Calculations on orthorhombic NbCo₅ [Cmmm, no. 65] (alternating spin-up and spin-down (100) planes) with DFT (PBEsol) yield an electronic density of states near the Fermi level (within about 0.4 eV) of 1.611 states/eV per atom, a largest atomic spin magnetic moment of 0.000 μ_B and an E − E(FM start) of 39.50 meV per Co atom.
Calculations on rhombohedral Co₂Al₅ [R3̄m, no. 166] (ISPIN = 1) with DFT (PBEsol) yield an electronic density of states near the Fermi level (within about 0.4 eV) of 0.677 states/eV per atom and an E − E(FM start) of 10.99 meV per Co atom.
Calculations on monoclinic Pt₂NiAgCo₈ [P2/m, no. 10] (uniaxial strain ε = +1% along [010]) with HSE06 hybrid DFT yield an electronic density of states near the Fermi level (within about 0.4 eV) of 0.268 states/eV per atom, a spin polarization near the Fermi level of -37.57 % and a largest atomic spin magnetic moment of 2.283 μ_B.
Calculations on hexagonal HfCr₆P₄ [P6̄m2, no. 187] with DFT (PBEsol) yield an electronic density of states near the Fermi level (within about 0.4 eV) of 1.049 states/eV per atom, a G_H of 100.7 GPa, a Hill-averaged Young's modulus of 264.8 GPa, a c11 of 368.4 GPa, a c12 of 199.8 GPa and a c13 of 178.6 GPa.
Calculations on orthorhombic Nb₁₁Cr [Cmmm, no. 65] with HSE12s yield an electronic density of states near the Fermi level (within about 0.4 eV) of 1.059 states/eV per atom.
With HSE06 hybrid DFT, we obtain for trigonal GeSi₃C₃Sn [P3m1, no. 156] (uniaxial strain ε = -3% along [0001]) an electronic density of states near the Fermi level (within about 0.4 eV) of 0.073 states/eV per atom.
Calculations on orthorhombic Pt₂NiCu₉ [Cmmm, no. 65] (+1.5% isotropic strain within the (001) plane) with r2SCAN meta-GGA yield an electronic density of states near the Fermi level (within about 0.4 eV) of 0.542 states/eV per atom, a strain-induced change in total energy of 1.870 meV atom⁻¹ and a mean in-plane normal stress in the tension-positive convention of 1.584 GPa.
Calculations on WCo2Pt [I4/mmm] (at 5 GPa) with LAK yield an electronic density of states near the Fermi level (within about 0.4 eV) of 0.408 states/eV per atom and a largest atomic spin magnetic moment of 1.943 μ_B.
With HSE06 hybrid DFT, we obtain for monoclinic Ta₂RhNi₈ [C2/m, no. 12] an electronic density of states near the Fermi level (within about 0.4 eV) of 0.597 states/eV per atom.
Calculations on tetragonal MoWSi₄ [P4/nmm, no. 129] with v2-sregTM yield an electronic density of states near the Fermi level (within about 0.4 eV) of 0.104 states/eV per atom.
Calculations on CdSb2 [Pa-3] with DFT (PBEsol) yield an electronic density of states near the Fermi level (within about 0.4 eV) of 0.594 states/eV per atom and an E − E(I4122) of 131.1 meV atom⁻¹.
Calculations on trigonal PbSi₄C [P3m1, no. 156] with HSE06 hybrid DFT yield an electronic density of states near the Fermi level (within about 0.4 eV) of 0.132 states/eV per atom.